compound  system  theory  remark  adsorption energy before reaction (negative if bound) [eV]  ΔE from the separated reactants to the product [eV]
Si(100)-(2×1) surface with every surface dimer terminated by one Cl per atom  etch step (*Si)2SiCl2 + Cl2(g) → (*Si)SiCl3 + *SiCl (Cl2 breaking the Si-Si back bond; once the site has reacted with 1 Cl2), simulation cell with a 1.18 nm² cross-section parallel to the surface  r2SCAN+rVV10  not checked against measurements; includes the strain of a crowded layer  -0.22  -2.76